DFT results

At the LAK with a full core hole on r2SCAN geometries level, an O atom (neighbours Ga at 1.86 Å (which has 4 O), Zn at 1.92 Å (4 O), In at 2.15 Å (5 O), Zn at 2.38 Å (5 O)) in non-crystalline InGaZnO<sub>4</sub> (quenched sample no. 7, free of defects, convolved with a 1 eV broadening function, energies calibrated on the observed peak of ZnO) (remark: such values missed their lab check; a learned potential made the glass) shows an O K-edge absorption threshold (taken at a cross-section of 0.25 Mb) of 532.32 eV, a centroid energy of the O K-edge absorption spectrum between 528 and 548 eV of 538.31 eV, an O K-edge XAS peak position (1st of 3 peaks) of 535.0 eV, a photon energy of O K-edge absorption peak 2 of 3 of 537.3 eV and an energy of the 3rd of 3 peaks in the O K-edge XAS spectrum of 540.9 eV.